DFT results

With PBE0-D3(BJ), we obtain for gaseous [VBr4]2 (remark: a ground state's spin is unsure) a central-atom-to-ligand V-Br distance of 2.273 Å, an intrinsic atomic orbital partial charge on the central vanadium of 1.03 e, an atoms-in-molecules (AIM) charge of the central V atom of 1.70 e and a d(M···M), M = central atom of 4.999 Å.
With ωB97X-D3(BJ), we obtain for gaseous VBr⁻ (quartet, anion of: vanadium monobromide) (remark: a ground state's spin is unsure) a R_V–Br of 2.494 Å.
With ωB97X-D3(BJ), we obtain for gaseous VBr⁺ (quartet, cation of: vanadium monobromide) a R_V–Br of 2.269 Å.